Simulation summary

[r2SCAN meta-GGA] orthorhombic intermetallic PdCd₂Cu₂Au₂ in Pmm2, (1+1) SL (remark: doubtful: the cells may differ in a second way, such as a distortion that only some of them made, so their differences needn't come from the stated change): mean distance from Cu to its 8 nearest neighbours = 2.704 Å, mean distance from Cd to its 8 nearest neighbours = 2.825 Å